At the r2SCAN+rVV10 level, monoclinic C12H16CaCl2N4O4 (C2/c) shows a mean atomic volume of 10.3 Å^3/atom. At the r2SCAN meta-GGA level, orthorhombic PtMgLiO4 (Imma) shows a mean atomic volume of 11.0 Å^3/atom. According to r2SCAN meta-GGA, triclinic K3TcO2C4N4 (P-1) has a potassium 3p occupation number per atom of 6.0, a centre of gravity of the occupied K 3p states with respect to the top of the valence band of -11.74 eV, a technetium 4d occupation number per atom of 5.0, a centre of gravity of the occupied Tc 4d states with respect to the top of the valence band of -3.22 eV, a carbon 2p occupation number per atom of 2.5 and a centre of gravity of the occupied C 2p states with respect to the top of the valence band of -3.06 eV. According to r2SCAN meta-GGA, trigonal ZrRh2Sr4O9 (P321) has a C11 of 174 GPa, a C12 of 67.6 GPa, a C13 of 70.7 GPa, a C33 of 250 GPa, a C44 of 43.3 GPa and a C14 of 6.2 GPa.